an O vacancy with added N near the interface of amorphous SiO2 on amorphous InGaZnO4, 2.2 Å into the amorphous InGaZnO4 from interface 2 by r²SCAN (remark: one site in one model; a metastable level in HSE06; the glass itself may hold the carrier; includes a wider rearrangement of the stack; an unsure charge correction; the same calculation in HSE06 missed its lab check) -> (+2/+1) charge transition level above the a-InGaZnO4 VBM 0.94 eV, (+1/0) charge transition level above the a-InGaZnO4 VBM 0.30 eV